Simulation summary

compound	system	functional	remark	result
C interstitial at the asymmetric Σ17 (1 -5 5)/(-7 -1 1) grain boundary in bcc Mo (misorientation 61.9°)	position 27 in the MLIP stability order of 64 sites (most stable = 1), coverage of 0.71 solute atoms per nm²	PBEsol + Landauer transport	the same calculation in r2SCAN missed its lab check on pure metals' clean boundaries	solute-induced increase in specific grain boundary resistance -0.003 fΩ m²; specific resistance 0.896 fΩ m²; average reflection probability R for electrons incident from the (1 -5 5) grain 51.5 %; average reflection probability R for electrons incident from the (-7 -1 1) grain 53.9 %; area-normalized Landauer conductance 0.5883 ×10¹⁵ S/m²
P at a (10-13)[1-210] STGB in hcp Ru	occupying Ru lattice sites, 1.5 solutes per nm²	PBEsol + Landauer transport	the same calculation in r2SCAN missed its lab check on pure metals' clean boundaries; may not be converged	solute-induced increase in specific grain boundary resistance 0.087 fΩ m²; specific resistance 0.407 fΩ m²; mean electron reflection probability 41.6 %; area-normalized Landauer conductance 1.023 ×10¹⁵ S/m²
C at the Σ5 (210)[001] symmetric tilt grain boundary in fcc Cu	interstitial, 7.0 solute atoms per nm²	r²SCAN + Landauer transport	this method missed its lab check on pure metals' clean boundaries	solute-induced increase in specific grain boundary resistance 0.495 fΩ m²; specific resistance 0.637 fΩ m²; mean electron reflection probability 42.4 %; area-normalized Landauer conductance 0.6658 ×10¹⁵ S/m²